Simulation summary

compound; space group; case; theory; remark; result
Nb₄Au(001) slab; C2/m; 16.2 Å film; HSE06; -; calculated band gap E_g 0.00 eV
Ti₄RuPd(110) slab; P4/mmm; 4.3 Å film; r2SCAN; -; surface energy σ 2.14 J/m2
NaCdAs; F-43m; (110) surface, 4.6 Å film; HSE06; -; ionisation energy 3.73 eV
BiAsSe(110) slab; Pnma; 3.5 Å film; r2SCAN+D3(BJ)-ATM+SOC; -; electron affinity 4.80 eV
Y₃CuAg₂; P4/mmm; -; PBEsol; -; "single-crystal elastic constant C44 39.16 GPa; Poisson's ratio (Hill) 0.309; longitudinal wave velocity of the polycrystalline aggregate 4.196 km/s; v_t (polycrystal) 2.206 km/s; Θ_D (elastic) 262.0 K"
zirconium tetrafluoride; -; sheet; PBEsol; -; electron affinity 4.13 eV
RbLi2SbBr6; R-3; -; HISS; -; "calculated largest spacing between adjacent energy levels near the Fermi level 3.994 eV; calculated ε(lowest unoccupied) − ε(highest occupied) 3.994 eV"
NaSiGe₅; Cmc2₁; -; MACE-MPA-0 (machine-learned potential); doubtful: it relaxed to a cell whose proportions differ from the given one's by over 8%; "v_t (polycrystal) 2.301 km/s; Θ_D (elastic) 273.5 K"